Simulation summary

We ran r2SCAN+SOC on MgPt (P4/mmm) and found that its density of states within about 0.2 eV of the Fermi energy is 0.219 states/eV per atom.